Calculated properties

Compound & Functional & Remark & Result \\
\hline
amorphous Si62Al27Ca11 oxynitride with 37% N & r2SCAN+rVV10 & a learned potential made the glass & harmonic lattice specific heat C$_{V}$ at 500 K 0.957 J/(g K); harmonic lattice specific heat C$_{V}$ at 600 K 1.02 J/(g K) \\
a-Hf$_{0.57}$Al$_{0.43}$O$_{1.254}$N$_{0.354}$ & r2SCAN+rVV10 & a learned potential made the glass & harmonic lattice specific heat C$_{V}$ at 500 K 0.409 J/(g K); harmonic lattice specific heat C$_{V}$ at 600 K 0.426 J/(g K) \\
a-Si$_{0.93}$Zr$_{0.07}$O$_{0.348}$N$_{1.101}$ & r2SCAN+rVV10 & a learned potential made the glass & harmonic lattice specific heat C$_{V}$ at 500 K 0.888 J/(g K); harmonic lattice specific heat C$_{V}$ at 600 K 0.951 J/(g K) \\
a-(SnO$_{2}$)$_{0.58}$(ZnO)$_{0.42}$ & r2SCAN+rVV10 & a learned potential made the glass & harmonic lattice specific heat C$_{V}$ at 500 K 0.476 J/(g K); harmonic lattice specific heat C$_{V}$ at 600 K 0.491 J/(g K) \\
amorphous 30.8Al$_{2}$O$_{3}$·46.2SnO$_{2}$·15.4In$_{2}$O$_{3}$·7.7Ga$_{2}$O$_{3}$ & r2SCAN+rVV10 & a learned potential made the glass & harmonic lattice specific heat C$_{V}$ at 500 K 0.560 J/(g K); harmonic lattice specific heat C$_{V}$ at 600 K 0.583 J/(g K) \\
amorphous 51.5SnO$_{2}$·17In$_{2}$O$_{3}$·19.9ZnO·11.7WO$_{3}$ & r2SCAN+rVV10 & a learned potential made the glass & harmonic lattice specific heat C$_{V}$ at 100 K 0.165 J/(g K); harmonic lattice specific heat C$_{V}$ at 150 K 0.239 J/(g K); harmonic lattice specific heat C$_{V}$ at 200 K 0.296 J/(g K); harmonic lattice specific heat C$_{V}$ at 250 K 0.339 J/(g K); harmonic lattice specific heat C$_{V}$ at 300 K 0.370 J/(g K); harmonic lattice specific heat C$_{V}$ at 400 K 0.410 J/(g K) \\
amorphous 83.2HfO$_{2}$·11.6ZrO$_{2}$·5.3Lu$_{2}$O$_{3}$ & r2SCAN+rVV10 & a learned potential made the glass & harmonic lattice specific heat C$_{V}$ at 100 K 0.120 J/(g K); harmonic lattice specific heat C$_{V}$ at 150 K 0.177 J/(g K); harmonic lattice specific heat C$_{V}$ at 200 K 0.223 J/(g K); harmonic lattice specific heat C$_{V}$ at 250 K 0.256 J/(g K); harmonic lattice specific heat C$_{V}$ at 300 K 0.281 J/(g K); harmonic lattice specific heat C$_{V}$ at 400 K 0.312 J/(g K) \\
amorphous Hf46Al29Ta25 oxide & r2SCAN+rVV10 & a learned potential made the glass & harmonic lattice specific heat C$_{V}$ at 500 K 0.389 J/(g K); harmonic lattice specific heat C$_{V}$ at 600 K 0.404 J/(g K) \\
amorphous 33.3La$_{2}$O$_{3}$·66.7PbO & r2SCAN+rVV10 & a learned potential made the glass; the cells have voids & harmonic lattice specific heat C$_{V}$ at 500 K 0.276 J/(g K); harmonic lattice specific heat C$_{V}$ at 600 K 0.281 J/(g K) \\
amorphous Zr53Ti47 oxide & r2SCAN+rVV10 & a learned potential made the glass & harmonic lattice specific heat C$_{V}$ at 100 K 0.198 J/(g K); harmonic lattice specific heat C$_{V}$ at 150 K 0.319 J/(g K); harmonic lattice specific heat C$_{V}$ at 200 K 0.415 J/(g K); harmonic lattice specific heat C$_{V}$ at 250 K 0.487 J/(g K); harmonic lattice specific heat C$_{V}$ at 300 K 0.539 J/(g K); harmonic lattice specific heat C$_{V}$ at 400 K 0.606 J/(g K) \\
a-Si$_{0.82}$La$_{0.12}$Al$_{0.06}$O$_{0.801}$N$_{0.739}$ & r2SCAN+rVV10 & a learned potential made the glass & harmonic lattice specific heat C$_{V}$ at 100 K 0.189 J/(g K); harmonic lattice specific heat C$_{V}$ at 150 K 0.312 J/(g K); harmonic lattice specific heat C$_{V}$ at 200 K 0.420 J/(g K); harmonic lattice specific heat C$_{V}$ at 250 K 0.512 J/(g K); harmonic lattice specific heat C$_{V}$ at 300 K 0.589 J/(g K); harmonic lattice specific heat C$_{V}$ at 400 K 0.704 J/(g K) \\
amorphous 70.1SiO$_{2}$·19.5Na$_{2}$O·10.4Al$_{2}$O$_{3}$ & r2SCAN+rVV10 & a learned potential made the glass & harmonic lattice specific heat C$_{V}$ at 500 K 1.01 J/(g K); harmonic lattice specific heat C$_{V}$ at 600 K 1.06 J/(g K) \\